Calculated properties

When CaGe [No. 63] (r²SCAN meta-GGA geometry, axes labelled b, a, c from longest to shortest) is calculated with r²SCAN + SOC, the ballistic conductance per area (across the (111) plane) is 0.283 ×10¹⁵ S/m². When the reaction O-H* + HfI4 → O-HfI3* + HI on Cu2O(100) with 5.6 bridging OH per nm² (a model of copper's native oxide) (1.43 nm² cell) is calculated with r²SCAN+rVV10, the H-I distance at the transition state (a bond that the reaction forms) is 1.72 Å, the Hf-O distance at the transition state (a bond that the reaction forms) is 2.01 Å, the O-H distance at the transition state (a bond that the reaction breaks) is 1.58 Å and the lower bound on the transition state's imaginary frequency is 306 cm-1.